Computed values

[r²SCAN] Fe–W–Ta glass (79 at.% Fe, 13 at.% W and 8 at.% Ta) (remark: a learned potential made the glass): harmonic lattice specific heat CV at 500 K = 0.294 kJ/(kg K), harmonic lattice specific heat CV at 600 K = 0.297 kJ/(kg K)
[r²SCAN+rVV10] Hf-Al-O-N glass (cation ratio Hf:Al = 89:11, N/(N+O) = 0.05) (remark: a learned potential made the glass): harmonic lattice specific heat CV at 500 K = 0.333 kJ/(kg K), harmonic lattice specific heat CV at 600 K = 0.345 kJ/(kg K)
[r²SCAN+rVV10] HfSiAlMgOx glass (Hf:Si:Al:Mg = 54:24:11:11) (remark: a learned potential made the glass): harmonic lattice specific heat CV at 100 K = 0.141 kJ/(kg K), harmonic lattice specific heat CV at 150 K = 0.215 kJ/(kg K), harmonic lattice specific heat CV at 200 K = 0.276 kJ/(kg K), harmonic lattice specific heat CV at 250 K = 0.323 kJ/(kg K), harmonic lattice specific heat CV at 300 K = 0.360 kJ/(kg K), harmonic lattice specific heat CV at 400 K = 0.410 kJ/(kg K)
[r²SCAN+rVV10] amorphous Si65Sr21Al14 oxynitride with 40% N (remark: a learned potential made the glass): harmonic lattice specific heat CV at 100 K = 0.218 kJ/(kg K), harmonic lattice specific heat CV at 150 K = 0.342 kJ/(kg K), harmonic lattice specific heat CV at 200 K = 0.447 kJ/(kg K), harmonic lattice specific heat CV at 250 K = 0.536 kJ/(kg K), harmonic lattice specific heat CV at 300 K = 0.610 kJ/(kg K), harmonic lattice specific heat CV at 400 K = 0.718 kJ/(kg K)
[r²SCAN+rVV10] AlMgSiOx glass (Al:Mg:Si = 50:40:10) (remark: a learned potential made the glass): harmonic lattice specific heat CV at 500 K = 1.04 kJ/(kg K), harmonic lattice specific heat CV at 600 K = 1.09 kJ/(kg K)